Relaxed structures from a DFT study of the etch step (*O)Si(OH)3 + H2O(g) + H2O(g) → *OH + H2O(g) + Si(OH)4(g) (H2O breaking the last Si-O back bond, with a second H2O as the proton's relay; once the site has reacted with 2 H2O) on amorphous SiO2 with 1.4 free OH per nm²

They can include metastable forms, forms that only their symmetry keeps from distorting, and reference structures, such as a clean host or a free molecule. Many lattices were held, and may come from another functional. Learned potentials proposed many of the starting structures, and made any amorphous part.

A slab (10 H, 57 O and 28 Si atoms), relaxed in r2SCAN+rVV10 with the first 34 atoms held:
95
Lattice="12.0481 0 0 -0.1842 12.0409 0 0 0 27.5" pbc="T T F"
H 6.495 8.504 6
H 1.397 2.37 6.221
H 5.891 4.253 6.189
H 11.44 11.547 6.235
O 0.269 11.591 6.618
O 0.771 2.226 6.933
O 8.161 3.645 7.092
H 10.633 4.226 7.212
Si 6.606 3.958 7.436
Si 6.571 8.685 7.449
Si 0.771 0.764 7.654
O 7.192 10.182 7.743
H 2.94 4.14 7.884
Si 9.444 3.98 8.027
O 5.941 2.668 8.148
O 7.549 7.546 8.092
O 5.076 8.57 8.086
O 2.237 0.405 8.21
O 6.488 5.182 8.481
O 9.145 0.083 8.704
O 11.695 0.874 8.784
O 9.067 5.368 8.81
O 3.884 10.753 8.875
O 9.703 2.679 8.951
Si 7.654 6.183 8.968
Si 7.948 10.878 9
Si 3.326 0.06 9.347
Si 10.2 1.178 9.301
Si 4.285 9.267 9.312
O 8.806 9.659 9.647
O 2.968 8.441 9.835
O 6.863 11.426 10.101
O 5.329 9.28 10.562
O 2.308 11.819 10.685
Si 3.033 4.286 9.372
O 3.075 5.878 9.549
O 4.47 1.138 9.637
Si 5.361 2.463 9.624
O 4.406 3.692 10.028
O 1.803 3.635 10.226
O 6.688 2.356 10.545
O 7.338 6.393 10.544
Si 2.887 7.045 10.626
O 10.377 1.061 10.883
O 1.461 6.889 11.346
Si 9.118 9.444 11.264
O 9.091 3.198 11.614
O 11.725 3.232 11.717
O 4.142 7.093 11.653
O 10.56 10.027 11.677
Si 7.052 11.532 11.701
Si 7.672 2.456 11.79
Si 1.304 3.347 11.754
O 8.975 7.912 11.773
Si 10.439 2.293 11.939
Si 5.032 8.424 11.941
Si 7.65 6.991 12.018
O 7.983 10.289 12.076
Si 1.97 0.277 12.153
O 8.126 0.86 12.178
O 1.937 1.923 12.239
H 10.957 5.372 12.353
O 6.455 7.969 12.526
O 0.294 11.777 12.484
O 5.731 11.797 12.588
O 1.612 4.657 12.701
Si 0.958 6.191 12.727
O 11.398 6.09 12.817
O 4.206 9.388 12.908
O 6.861 3.019 13.026
Si 11.231 10.703 13.009
O 7.775 5.853 13.175
O 2.823 11.704 13.237
O 10.323 1.636 13.374
O -0.028 9.526 13.801
Si 9.11 0.579 13.949
O 1.399 7.223 13.907
Si 3.554 10.434 13.943
O 10.011 11.342 13.909
O 5.366 5.801 14.142
Si 5.969 11.99 14.245
O 7.56 11.637 14.39
Si 7.097 2.616 14.597
Si 6.918 5.57 14.568
Si 1.099 8.678 14.62
O 5.937 1.471 14.826
H 4.683 5.542 14.765
O 2.451 9.579 14.76
O 4.794 11.034 14.845
O 8.507 1.869 14.857
O 7.058 4.082 15.27
H 7.428 7.502 15.56
O 7.458 6.558 15.735
O 0.627 8.423 16.144
H -0.111 7.829 16.295

A slab (10 H, 57 O and 28 Si atoms), relaxed in r2SCAN+rVV10 with the first 34 atoms held:
95
Lattice="12.0481 0 0 -0.1842 12.0409 0 0 0 27.5" pbc="T T F"
H 6.495 8.504 6
H 1.397 2.37 6.221
H 5.891 4.253 6.189
H 11.44 11.547 6.236
O 0.269 11.59 6.618
O 0.771 2.226 6.933
O 8.161 3.645 7.092
H 10.634 4.226 7.212
Si 6.606 3.958 7.436
Si 6.571 8.685 7.449
Si 0.771 0.764 7.654
O 7.192 10.182 7.744
H 2.94 4.14 7.884
Si 9.444 3.98 8.027
O 5.941 2.668 8.148
O 7.549 7.546 8.092
O 5.076 8.57 8.086
O 2.237 0.405 8.21
O 6.488 5.182 8.481
O 9.145 0.083 8.704
O 11.695 0.874 8.784
O 9.067 5.368 8.81
O 3.884 10.753 8.875
O 9.703 2.679 8.951
Si 7.654 6.183 8.968
Si 7.948 10.878 9
Si 3.326 0.06 9.346
Si 10.2 1.178 9.301
Si 4.285 9.267 9.312
O 8.806 9.659 9.647
O 2.968 8.441 9.835
O 6.863 11.426 10.101
O 5.329 9.28 10.562
O 2.308 11.819 10.685
Si 3.035 4.284 9.374
O 4.472 1.136 9.634
Si 5.364 2.459 9.624
O 3.091 5.876 9.565
O 4.407 3.688 10.03
O 1.799 3.639 10.222
O 6.694 2.349 10.535
O 7.331 6.405 10.54
Si 2.875 7.047 10.63
O 10.377 1.063 10.883
O 1.449 6.896 11.341
Si 9.112 9.445 11.266
O 9.087 3.197 11.608
O 11.721 3.234 11.716
O 4.126 7.097 11.685
O 10.551 10.035 11.677
Si 7.048 11.53 11.703
Si 7.672 2.449 11.786
Si 1.299 3.351 11.751
O 8.968 7.914 11.776
Si 10.435 2.295 11.941
Si 5.026 8.447 11.942
Si 7.651 6.989 12.021
O 7.966 10.276 12.075
Si 1.962 0.282 12.15
O 8.127 0.854 12.174
O 1.934 1.927 12.231
H 10.951 5.346 12.355
O 6.423 7.933 12.533
O 0.283 11.786 12.476
O 5.723 11.791 12.583
O 1.606 4.667 12.689
Si 0.94 6.194 12.723
O 11.38 6.085 12.797
O 4.187 9.4 12.899
O 6.849 3.002 13.014
Si 11.219 10.715 13.009
O 7.757 5.831 13.153
H 4.856 5.918 13.237
O 2.807 11.707 13.24
O 10.31 1.649 13.38
O -0.037 9.541 13.801
O 1.374 7.233 13.897
Si 3.538 10.44 13.948
O 10.001 11.355 13.906
Si 9.095 0.588 13.951
O 5.21 5.403 13.969
Si 5.959 11.982 14.244
Si 6.755 5.509 14.441
O 7.55 11.641 14.385
Si 7.063 2.612 14.593
Si 1.081 8.684 14.62
O 5.913 1.46 14.819
O 2.439 9.576 14.76
O 4.783 11.028 14.843
O 8.482 1.877 14.856
O 7.005 4.084 15.25
O 7.093 6.705 15.482
O 0.608 8.43 16.143
H 6.673 6.675 16.344
H 11.908 7.847 16.292

A slab (10 H, 57 O and 28 Si atoms), relaxed in r2SCAN+rVV10 with the first 34 atoms held:
95
Lattice="12.0481 0 0 -0.1842 12.0409 0 0 0 27.5" pbc="T T F"
H 6.495 8.504 6
H 1.397 2.37 6.221
H 5.891 4.253 6.189
H 11.44 11.547 6.235
O 0.269 11.591 6.618
O 0.771 2.226 6.933
O 8.161 3.645 7.092
H 10.633 4.226 7.212
Si 6.606 3.958 7.436
Si 6.571 8.685 7.449
Si 0.771 0.764 7.654
O 7.192 10.182 7.743
H 2.94 4.14 7.884
Si 9.444 3.98 8.027
O 5.941 2.668 8.148
O 7.549 7.546 8.092
O 5.076 8.57 8.086
O 2.237 0.405 8.21
O 6.488 5.182 8.481
O 9.145 0.083 8.704
O 11.695 0.874 8.784
O 9.067 5.368 8.81
O 3.884 10.753 8.875
O 9.703 2.679 8.951
Si 7.654 6.183 8.968
Si 7.948 10.878 9
Si 3.326 0.06 9.347
Si 10.2 1.178 9.301
Si 4.285 9.267 9.312
O 8.806 9.659 9.647
O 2.968 8.441 9.835
O 6.863 11.426 10.101
O 5.329 9.28 10.562
O 2.308 11.819 10.685
Si 3.041 4.289 9.372
O 4.466 1.139 9.633
Si 5.361 2.46 9.622
O 3.089 5.881 9.55
O 4.418 3.697 10.027
O 1.818 3.641 10.227
O 6.686 2.329 10.536
O 7.34 6.412 10.543
Si 2.888 7.045 10.626
O 10.339 1.044 10.884
O 1.464 6.91 11.341
Si 9.114 9.456 11.265
O 9.072 3.194 11.598
O 11.733 3.163 11.65
Si 1.285 3.347 11.743
O 4.145 7.089 11.659
O 10.557 10.03 11.683
Si 7.04 11.533 11.702
Si 7.662 2.456 11.784
O 8.993 7.917 11.796
Si 10.424 2.299 11.925
Si 5.035 8.423 11.935
Si 7.663 6.978 12.022
Si 1.968 0.294 12.148
O 7.965 10.279 12.075
O 8.112 0.857 12.193
O 1.954 1.935 12.24
O 6.445 7.933 12.543
O 0.289 11.792 12.482
O 11.35 5.995 12.625
H 10.761 6.758 12.626
O 5.716 11.791 12.586
O 1.541 4.666 12.694
Si 0.899 6.196 12.692
O 4.225 9.379 12.921
O 6.83 3.026 13.003
Si 11.218 10.731 13.011
O 7.838 5.838 13.151
O 2.818 11.702 13.227
O 10.303 1.653 13.368
O -0.055 9.555 13.823
Si 9.083 0.601 13.931
O 1.329 7.224 13.888
Si 3.545 10.435 13.934
O 9.99 11.362 13.9
Si 5.952 11.998 14.244
O 7.541 11.649 14.394
Si 7.06 2.634 14.575
Si 1.071 8.669 14.608
O 2.431 9.576 14.734
O 5.907 1.483 14.812
O 8.473 1.89 14.837
Si 7.511 5.596 14.757
H 6.216 7.405 14.795
O 4.776 11.039 14.847
O 7.024 4.097 15.248
O 6.28 6.543 15.216
O 8.94 5.93 15.442
O 0.564 8.302 16.099
H 9.078 5.694 16.361
H 0.484 9.02 16.729
